Calculated properties

| Compound | System | Theory | Remark | Harmonic frequency ω [1/cm] |
|---|---|---|---|---|
| SiO₂(101) (α-cristobalite, 4.9 single silanols/nm²) | band of the Si-O stretch of O bonded to Hf and Si (mixed with the Hf-O stretch of O bonded to Hf and Si; one mode per cell) at the reacting site before the step Hf-O-H* + GaMe3 → Hf-O-GaMe2* + CH4 (earlier: HfCl4 binds at O-H and loses Cl as HCl, then H2O replaces the grafted group's Cl with OH, releasing HCl (three times)), 1.6 nm² supercell | rev-vdW-DF2 | such values missed their lab check in r2SCAN+rVV10 | 1020 |